Q: What does LDA (VWN) give for a thin (001)-oriented layer of Zn₂Rh₄Sr₃ (about 8 Å thick (on the ordered crystal's own axes))?
A: The DOS near E_F (about ±0.2 eV) is 0.987 states/eV per atom.